Simulation summary

## ScNbOs2 [Fm-3m]
r2SCAN meta-GGA results
formation energy per atom: -0.52 eV atom⁻¹